With r2SCAN+rVV10, we obtain for tetragonal P4mm PbTiO3 (001) grown on a SrO-terminated SrRuO3(001) bottom electrode and capped with an Ir(001) top electrode, in short circuit (17 cation planes ending in TiO2, cubic perovskite SrRuO3 and fcc Ir electrodes coherently matched to the film, abrupt single-domain model, P pointing from the top interface toward the bottom, plane 1 next to the top interface) (remark: not checked against measurements) an out-of-plane component of the cation–anion relative polar displacement for cation layer 13 of 0.28 Å, an out-of-plane component of the cation–anion relative polar displacement for cation layer 14 of 0.35 Å, an out-of-plane component of the cation–anion relative polar displacement for cation layer 15 of 0.26 Å, an out-of-plane component of the cation–anion relative polar displacement for cation layer 16 of 0.31 Å and an out-of-plane component of the cation–anion relative polar displacement for cation layer 17 of 0.20 Å.